Simulation summary

In5S12Y3 [P2_1/m, monoclinic] was studied in r²SCAN, where its calculated density equals 4.51 g cm⁻³, its E_compound − E_competing phases equals 11 meV per atom and its cohesive energy equals 4.36 eV per atom.
Al2Hf3Pd3 [Cmcm, orthorhombic] (slab: large) was studied in r²SCAN (remark: −3.52 eV on another face), where its N adsorption energy (r2SCAN) equals -2.28 eV.
Within OFR2, Sr3Mg4Si4 [Immm] is found to have a calculated density of 3.06 g cm⁻³ and a Fermi-level density of states of 0.11 per eV per atom.
Within r²SCAN, a (110) slab of Ga4GeSb2Te [I-4, tetragonal] is found to have a surface formation energy of 0.62 J/m^2.
Within r2SCANh, Ca7Sn16NbO32 [Cm] is found to have a theoretical bandgap energy of 1.32 eV.
A substitutional In impurity at the Ca site in CaOSZn [P6_3mc, hexagonal] was studied in the study of a defect (r2SCAN, along one configuration coordinate), where its defect emission linewidth (FWHM) at T = 300 K equals 0.52 eV and its Huang-Rhys factor of the defect equals 14.8.
Within r2SCAN+U, Li3Mn3O10Ti2 [P-1, triclinic] is found to have a bulk modulus B0 of 109 GPa.
Within the study of a defect (r2SCAN+rVV10, against HSE06's band edges), a substitutional Cu impurity at the Hg site in HgMgTe2 [R3m, rhombohedral] is found to have a defect formation energy at mid-gap under the most favorable growth conditions of 0.41 eV and a mid-gap defect formation energy minimised over sites and allowed chemical potentials of 0.41 eV.
Within r²SCAN, a (021) slab of Hf2LiNa3S6 [C2/m, monoclinic] is found to have a surface formation energy of 0.49 J/m^2.
Within r²SCAN, a (2-30) slab of Hf11N12 [P-1, triclinic] is found to have a surface formation energy of 1.66 J/m^2.
Within the study of a defect (r2SCAN, against HSE06's band edges, with one trapped carrier's self-interaction removed), a substitutional P impurity at the Se site in Be3Se4Zn [P-43m, cubic] is found to have a defect formation energy at mid-gap under the most favorable growth conditions of 0.23 eV.
Within r²SCAN, Co at infinite dilution in CoLa28Pd11 [Cm, monoclinic] is found to have an impurity solution enthalpy of -0.05 eV, a dopant ΔH_sol at saturation of 0.13 eV, a solute misfit volume ΔV of -6.8 Å3 and a binding energy E_bind between a dopant atom and a vacancy of -0.14 eV.
Na in an interstitial position in GeSi3 [P-4m2, tetragonal] was studied in the study of a defect (r2SCAN, against HSE06's band edges), where its defect formation energy at mid-gap under the most favorable growth conditions equals 1.69 eV and its interstitial E_f at EF = Eg/2 (elemental chemical potential) equals 1.26 eV.
Within r²SCAN, scheelite-type GeHfO4 is found to have a self-trapped electron level depth of 2.04 eV, an electron self-trapping energy of 0.56 eV and a small electron polaron binding energy on a metal or metalloid site of 0.56 eV.
Cu2GeSe2S [Imm2] was studied in r²SCAN, where its ΔE for the lowest-energy site swap of two unlike atoms equals 1.00 eV.
LaPdSr [Cmcm, orthorhombic] was studied in r2SCAN+rVV10, where its calculated density equals 5.34 g cm⁻³, its E_compound − E_competing phases equals 42 meV per atom, its cohesive energy equals 4.03 eV per atom and its Fermi-level density of states equals 0.88 per eV per atom.